Calculated properties

Formula  Functional  Remark  Hirshfeld charge on the Pt in the product [e]
oxidative addition PtCl2(CO)(g) + SiH4(g) → PtH(SiH3)Cl2(CO)(g)  ωB97X-D3(BJ)  a species has a lower, rearranged form; the bond is only partly broken in the product  0.34